Calculated properties

The reaction Hf(dmae)2* + F* + Hdmae(g) → Hf(dmae)3* + HF(g) (dmae = 2-dimethylaminoethoxide) at a top Hf atom (originally bonded to 6 F; already out on the surface, 6.3 Å from its lattice site) on fluorinated monoclinic HfO2(-111), with 18.3 F per nm² (in a rebuilt form of the surface, 1.31 nm² cell) was studied in RPBE//r2SCAN+rVV10 (remark: not checked against measurements; crowded by its periodic images; includes a rearrangement of the surface; the surface has many rebuilt forms, and lower ones may exist; the surface is metastable, as it has a lower form), where its reaction energy of the ligand's uptake equals 0.99 eV.